Calculated properties

We ran r2SCAN on hexagonal Os3ReB (P63mc) and found that its magnetic moment per atom is 0.00 μ_B/atom.

We ran PBE on monoclinic Y4N2S3 (C2/m) and found that its magnetic moment per atom is 0.00 μ_B/atom.

When tetragonal VCaLiO4 (I-4) is calculated with r2SCAN, the magnetic moment per atom is 0.00 μ_B/atom.

We ran r2SCAN+U on tetragonal CrK2Cl4F (P4/mmm) and found that its magnetic moment per atom is 0.00 μ_B/atom.

We ran r2SCAN on tetragonal Mn2CaKO5 (P4/mmm) (remark: the magnetic order is undecided) and found that its magnetic moment per atom is 0.00 μ_B/atom.

We ran r2SCAN on Li2NbVO4 (P63/mmc) (remark: the magnetic order is undecided) and found that its magnetic moment per atom is 0.00 μ_B/atom.

When triclinic NbZrI5 (P-1) is calculated with r2SCAN+rVV10, the magnetic moment per atom is 0.00 μ_B/atom.

We ran r2SCAN+U on MnFeCl2F4 (P-421m) and found that its magnetic moment per atom is 0.00 μ_B/atom.

We ran r2SCAN on orthorhombic CuCa2O3 (Pmmm) and found that its magnetic moment per atom is 0.00 μ_B/atom.

When orthorhombic HfMgS3 (Fddd) is calculated with r2SCAN, the magnetic moment per atom is 0.00 μ_B/atom.

When cubic RhCoFeGe (F-43m) is calculated with r2SCAN, the magnetic moment per atom is 1.42 μ_B/atom.

We ran PBE on triclinic AuCuF5 (P-1) and found that its magnetic moment per atom is 0.00 μ_B/atom.